Crystal; Functional; Remark; n-type Schottky barrier height [eV]; p-type Schottky barrier height [eV]; expt.
MoSi2/BeTe(001); r2SCAN with HSE06 band edges; "this method failed a lab check: a barrier's change between two contacts on one III–V crystal; this method failed a lab check: a barrier's change between two nitrides or other such compounds on Si or Ge"; 2.16; 0.244; -
fcc Cu(111)/cubic GaSb(111)B, lattice match 3; r2SCAN+rVV10 with HSE06 band edges; this method failed a lab check: a barrier's change between two metals on one substrate; 0.599; 0.0153; Cu on GaSb: Schottky barrier for electrons 0.47 eV (300 K, n-type, highest reported value)
ZrSi2 on Si(110), with segregated As; r2SCAN with HSE06 band edges; this method failed a lab check: a barrier's change on adding atoms; 0.378; 0.741; -
ZrSiTe contact to single-layer PtSe2; r2SCAN+rVV10 with HSE06 band edges; this method failed a lab check: a barrier's change between two contacts, against spectra; 0.941; 0.800; -